Calculated properties

Q: What does DFT-PBEsol give for a Ga_Zn center in sodium zinc antimonide (P4/nmm, #129) (on 1 of 8 sublattice sites)?
A: The mean density of states in a window of roughly ±0.4 eV centred on EF is 0.121 states/eV per atom.

Task: estimate the PBE+U result for the (11-20) O2-LCO surface (5.6 Å thin film).
Answer: electron affinity χ 4.30 eV